1. β-lithium aluminide(100) slab, LiAl termination above LiAl: r²SCAN E_surf 1.01 J/m2
2. GdTi2O5 (Pbam), (100) surface, ending in 2 O over Gd: r2SCAN+U E_surf 1.12 J/m2
3. triclinic Sr3Ga3N5(100) slab (P-1, No. 2), N termination above 2 Sr: r²SCAN E_surf 0.92 J/m2
4. monoclinic BeSiAsP(010) slab (Cc, No. 9), SiAs termination above BeP: r²SCAN E_surf 1.09 J/m2
5. wurtz-stannite Cu2CdSiSe4(110) slab, CdSe termination above CuSe: r²SCAN E_surf 0.26 J/m2
6. cubic TiNbFe4(100) slab (F-43m, No. 216), half a layer of Ti termination above 2 Fe: r²SCAN E_surf 2.73 J/m2
7. tetragonal LiBeP(100) slab (P4/nmm, No. 129), LiBeP termination above LiBeP: r²SCAN E_surf 0.76 J/m2
8. tetragonal DyRh2Ge2(103) slab (I4/mmm, No. 139), Rh termination above Ge: r²SCAN E_surf 1.33 J/m2